Formula; Space group; Case; Method; Remark; Result
Ga-Zn-O in the amorphous phase (Ga:Zn at. ratio 5:1); -; "Ga atom (neighbours O at 1.85, 1.88 and 1.90 Å; nearest metal Ga at 3.07 Å; 5.88 Å from the defect) with the most spin in its sphere at an O vacancy (charge +1; the missing O was bonded to 4 Ga; nearest metals Ga at 1.8 Å, Ga at 2.0 Å, Ga at 2.2 Å, Ga at 2.4 Å and Ga at 3.0 Å)"; LAK on r2SCAN geometries; "not checked against measurements; a learned potential made the glass; the isotropic part lacks core polarization; this form is never the stable one in HSE06"; "isotropic hyperfine coupling a_iso of gallium-69 3339 MHz; smallest-magnitude principal value of the ⁶⁹Ga hyperfine tensor 3261 MHz; intermediate-magnitude principal value of the ⁶⁹Ga hyperfine tensor 3263 MHz; largest-magnitude principal component of the gallium-69 hyperfine interaction 3493 MHz"
hexagonal La2O3; P-3m1; C on La's site, net spin 1 μB at charge +2 and 0 μB at charge +1; DD-r2SCAN; the same atoms are lower as another defect; "mass-weighted displacement ΔQ between charge states +2 and +1 4.01 amu^½ Å; largest shift in atomic position between the relaxed +2 and +1 charge states 0.27 Å"
fourth transition state in the aqueous cleavage of the Sn-O bond of SnF3-OSi(OH)3 (a cluster model of a silicate of Sn) by HF2⁻; -; "3 further explicit waters, etchant at 1 mol/L, a path on which the metal first binds the new group; at this point: Sn-O breaks"; ωB97M-V/SMD//B3LYP-D4; -; "WBI of the Sn–O bond to the leaving group 0.14; intrinsic atomic orbital (IAO) charge on the Sn center 2.12 e; IAO charge on the leaving O -0.89 e"
In-Ga-O in the amorphous phase (In:Ga at. ratio 1:5); -; "In atom (bonded to 5 O; to 4 O without the defect; 3.99 Å from the defect) at interstitial H (charge -1; as H on metal; nearest metals Ga at 1.7 Å, In at 1.8 Å, Ga at 2.3 Å, In at 2.8 Å and Ga at 3.6 Å)"; HSE06 on r2SCAN geometries; "such values missed their lab check, which had only other elements; a learned potential made the glass; usually not the lowest form at this charge"; indium-115 quadrupolar coupling C_Q 265 MHz
O2 on GaN(0001) covered by F at three-quarters of a monolayer, counted per top Ga atom; -; non-dissociative adsorption, θ = 0.95 nm⁻²; r2SCAN+rVV10; the slab has an unscreened polarization field; "shortest nonbonded O···Ga distance between adsorbate O and surface Ga 2.59 Å; largest Δd(O-O) on adsorption 0.000 Å"
α-cristobalite SiO2(101) with a single-silanol density of 4.9 nm⁻²; -; band of the torsion of OH bonded to Zr (one mode per cell) at the reacting site after the step Zr-O-H* + Hf(NMe2)4 → Zr-O-Hf(NMe2)3* + HNMe2 (earlier: ZrCl4 binds at O-H and loses Cl as HCl, then H2O replaces the grafted group's Cl with OH, releasing HCl (three times)), 1.6 nm² supercell; r2SCAN+rVV10; "not checked against measurements; the product may have lower forms; less sure, as it couples to atoms that were held"; infrared intensity I⊥ (per cell, field perpendicular to the surface plane) 69 km/mol
reaction Ir(acac)3* → Ir(acac)2* + acac* on Ir(111) precovered with 3.1 C2H5 per nm²; -; 1.61 nm² cell, acac: acetylacetonate; optB88-vdW//rev-vdW-DF2; "the same calculation in rev-vdW-DF2 missed its lab check on clean surfaces' barriers; DFT didn't follow the whole path"; forward activation barrier from the adsorbed reactant 1.55 eV
SiO2 on the polar faces of 4H-SiC; -; "added Cl atom (bonded to 1 C at 1.77 Å; 0.8 Å into the amorphous SiO2 from the interface at the C face (000-1) of 4H-SiC) at a C dangling bond (backed by three Si) with added Cl (charge 0; 0.1 Å into the 4H-SiC from the interface at the C face (000-1) of 4H-SiC) in a stack"; r2SCAN ΔSCF on HSE06 geometries; "atoms' shifts narrowly missed their lab check; one small model of the interface"; binding-energy separation between the Cl 2p3/2 core level and the 4H-SiC VBM (calibrated with one measured line) 198.41 eV